Calculated properties

1. a Si dangling bond (backed by one Ge, one O and one Si) with P in place of the Si near the interface of HfO2/SiO2 on Si0.5Ge0.5(001) strained to Si, 0.4 Å into the Si0.5Ge0.5 from interface 4, the lower (001) face of Si0.5Ge0.5 against SiO2: HSE06 (remark: one site in one model; not checked against measurements) passivation reaction energy (negative if exothermic) exchanging atoms with black P and Si (Fermi level at mid-gap of Si0.5Ge0.5) -0.41 eV
2. Si dangling bond (backed by three Si) with P in place of the Si near the interface of SiO2 on Si0.75Ge0.25(001) strained to Si, 0.8 angstroms inside the Si$_{0.75}$Ge$_{0.25}$ from interface 2: HSE06 (remark: one site in one model; not checked against measurements) passivation reaction energy (negative if exothermic) exchanging atoms with black P and Si (Fermi level at mid-gap of Si0.75Ge0.25) -1.30 eV